## AlDy7S5 (#12)
r²SCAN results
crystallographic density D_x: 7.35 g cm⁻³
energy above the convex hull of competing phases: 66 meV atom⁻¹
D(E_F): 0.40 per eV per atom

## BeSiP2 (#122)
LAK results
crystallographic density D_x: 2.43 g cm⁻³
energy above the convex hull of competing phases: -147 meV atom⁻¹